First-principles data

| crystal | symmetry | method | result | observed |
|---|---|---|---|---|
| w-boron nitride | P63mc, No. 186 | r²SCAN | modulus of rigidity 405 GPa; Young's modulus 903 GPa | BN (cubic, F-43m): shear modulus = 409 GPa; BN (α, P63/mmc): Young's modulus = 84.83 GPa (ceramic, 298 K, hot-pressed, parallel to pressing direction) |
| cubic Ca3SnTe4 (calcium tin telluride) | Pm-3m, No. 221 | r²SCAN, of the electrons alone, at long wavelengths | optical anisotropy Δn 0.000; refractive index (RI) 3.593 | - |
| trigonal ZrSn2O6 (zirconium tin oxide) | P-31m, No. 162 | r²SCAN | crystallographic density D_x 6.41 g/cm³; signed distance to the hull of all other phases (positive above) 99 meV atom⁻¹; cohesive energy of the solid 5.64 eV atom⁻¹ | - |
| tetragonal Ag2MgSnS4 (silver magnesium tin sulfide) | I-4, No. 82 | r²SCAN | modulus of rigidity 15 GPa; Young's modulus 41 GPa | - |
| rhombohedral MgPdO3 (magnesium palladium oxide) | R-3, No. 148 | r²SCAN with the gap of HSE06, with independent particles | film extinction coefficient at 193 nm 2.35; n_film(193 nm) 1.42 | - |
| Sc2MgIr2Sb2 | R-3m | Meep, on r²SCAN | wire-grid polarizer extinction ratio at 365 nm 28.3 dB; wire-grid polarizer transmittance at 365 nm 65 % | - |
| orthorhombic BaMn3O4 (barium manganese oxide) | Pmmm, No. 47 | r²SCAN+U | magnetic moment 0.00 μ_B/atom | - |
| YAg3 | Pmmn | r²SCAN | V/N 20.1 Å³ per atom | - |